r²SCAN shifted to the HSE06 gap gives Li$_2$AcInS$_4$ [I$\bar{4}$2m, #121] a threshold energy for direct absorption of 1 per micrometer of 3.92 eV, a theoretical onset–gap separation (E$_{onset}$ − E$_{gap}$) of 0.46 eV, a threshold energy for direct absorption of 10 per micrometer of 4.07 eV, an optical absorption coefficient for vertical transitions at a wavelength of 589 nm of 0.00 per μm and an ideal PCE at 0.5 μm absorber thickness (direct transitions only) of 0.1 %.
r2SCAN meta-GGA predicts that ScRh$_6$P$_4$ [P$\bar{6}$, #174] has an occupation n_3d per Sc atom of 1.8, a scandium 3d band centre (filled states only, Fermi level at zero) of -2.98 eV, an occupation n_4d per Rh atom of 8.2, a rhodium 4d band centre (filled states only, Fermi level at zero) of -3.39 eV, an occupation n_3p per P atom of 3.4 and a phosphorus 3p band centre (filled states only, Fermi level at zero) of -5.47 eV.
r²SCAN shifted to the HSE06 gap predicts that K$_2$BaIrO$_5$ [Immm, #71] has a long-wavelength index of refraction of 2.30, a high-frequency dielectric constant of 5.29, an optical constant n at 589 nm of 2.84, a Δn (long-wavelength limit) of 0.252, a double refraction for 589 nm light of 0.929 and a threshold energy for direct absorption of 1 per micrometer of 2.10 eV.
r2SCAN meta-GGA gives tetragonal perovskite TiSnO3 [P4mm] a NN Ti–O separation of 1.71 angstrom and a NN Sn–O separation of 2.34 angstrom.
r2SCAN meta-GGA predicts that CaCuCrSe$_3$ [P2$_1$/m, #11] has a mean Cr spin magnetic moment including the spin polarization it induces of 3 μB.
r2SCAN meta-GGA predicts that SrPd$_5$In$_7$ [Imm2, #44] has an interband contribution to ε$_2$ at 0.5 eV of 101, an interband contribution to ε$_2$ at 0.75 eV of 74, an interband contribution to ε$_2$ at 1 eV of 48, an interband contribution to ε$_2$ at 1.25 eV of 30, an interband contribution to ε$_2$ at 1.5 eV of 24 and an interband contribution to ε$_2$ at 2 eV of 15.
r2SCAN meta-GGA predicts that CuScSe$_2$ [P3m1, #156] has a conduction-band density-of-states effective mass of 2.3 m0, a conduction band effective density of states N$_c$ at 300 K of 8.6e+19 cm^-3, an energy separation between the two lowest conduction bands of 1.22 eV, a m$_h$ of 0.62 m0, a valence-band density-of-states effective mass of 1.1 m0 and a N$_V$ (300 K) of 2.8e+19 cm^-3.
r2SCAN meta-GGA predicts that Mg$_2$Sn$_3$O$_8$ [C2/m, #12] has an energy above the hull (EAH) of 90 meV atom⁻¹, a cohesion energy of 4.89 eV per atom, a D$_{calc}$ of 5.47 g/cm3 and an E$_{form}$ (SOC) of -2.119 eV per atom.
r2SCAN meta-GGA gives La$_2$GdO$_3$ [P$\bar{3}$m1, #164] a stiffness coefficient c$_{11}$ of 227 GPa, a stiffness coefficient c$_{12}$ of 73.3 GPa, a stiffness coefficient c$_{13}$ of 106 GPa, a stiffness coefficient c$_{33}$ of 190 GPa, a stiffness coefficient c$_{44}$ of 90.5 GPa and a stiffness coefficient c$_{14}$ of 20.1 GPa.
r2SCAN meta-GGA predicts that the 119Sn Mössbauer spectrum of Sc2CuAgSn2 [P3m1] has a mean IS (vs. CaSnO$_3$ or SnO$_2$) of 1.63 mm/s.
r²SCAN+rVV10 predicts that C$_{16}$H$_{20}$MnN$_8$O$_6$ [P$\bar{1}$, #2] has an avg. Bader vol. (Mn) of 9.7 Å3, an avg. Bader vol. (C) of 8.9 Å3, an avg. Bader vol. (O) of 16.6 Å3, an avg. Bader vol. (N) of 14.1 Å3 and an avg. Bader vol. (H) of 4.9 Å3.
HSE06 hybrid DFT gives HgTi2Se4 [C2/m] a bandgap calculated with spin–orbit coupling (SOC) of 0.00 eV.